r²SCAN+rVV10 predicts that Hf₀.₅Zr₀.₅O₂:(In,Ta) in the polar Pca2₁ phase, on 12.5% and 12.5% of cation sites respectively (stress-free, one quasi-random Hf12Zr12In4Ta4O64 cell) (remark: not checked against measurements) has an a of 5.251 Å, a lattice constant b of 5.024 Å and a lattice parameter c of 5.062 Å.